compound  case  theory  remark  result
(101) face of alpha-cristobalite SiO2 carrying 4.9 hydroxyls per square nanometre as single silanols  C atom (in a molecule with no bond to the surface; bonded to 3 H and C; one of 2 alike) of intact adsorbed Hf(MeCp)2Me(OMe), surface coverage 0.61 nm⁻²  PBEsol ΔSCF on r2SCAN+rVV10 geometries  its lab check passed, but had no case like this  core-level C 1s binding energy (from the vacuum level of the adsorbate-free surface, calibrated to one measured line) 290.16 eV
amorphous Si3N4 surface with 4.3 NH2 and 4.3 NH groups per nm² after MoO2Br2 reacts with N-H* to form N-MoO2Br* and release HBr  reaction MoO2Br* + H2 → MoHOBr(OH)*, 1.16 nm² surface unit cell, gas-phase pressure of 10 Pa  transition-state theory on rev-vdW-DF2//r2SCAN+rVV10  not checked against measurements; a lower path may exist; its edge-sharing tetrahedra may be unusually reactive; one patch of a glass that a learned potential made; the precursor's own reaction is doubtful; the slab has a lower form; with estimated vibrations  log10 of the rate constant of the reaction from the adsorbed state in s⁻¹ (250 °C) -9.1